First-principles data

## NbMo3CN3 (P3m1)
RPA@PBEsol results
remark: doubtful: it includes the strain energy of another functional's geometry
formation energy: -0.4 eV per atom

## CsRbAu2SSe (Amm2)
LAK results
remark: doubtful: it includes the strain energy of another functional's geometry
formation energy: -0.9 eV per atom

## RhCo2Pt2 (C2/m)
SCAN+rVV10 results
remark: doubtful: it includes the strain energy of another functional's geometry
formation energy: -0.1 eV per atom

## LuFeNSe (P4/mmm)
rSCAN results
remark: not the ground state; doubtful: it includes the strain energy of another functional's geometry
formation energy: -0.7 eV per atom